Computed values

Ta2HfVN4 (tantalum hafnium vanadium nitride) [P4mm] / r2SCAN meta-GGA / volume per atom 10.5 Å3/atom
Hg2Cu3 intermetallic [C2/m] / HISS / volume per atom 15.6 Å3/atom
CsRbLi2I4 (cesium rubidium lithium iodide) [Imm2], +1% isotropic strain within the (100) plane / rSCAN / volume per atom 42.3 Å3/atom
SiGe3 [R3m] / HSE06 hybrid DFT / volume per atom 22.2 Å3/atom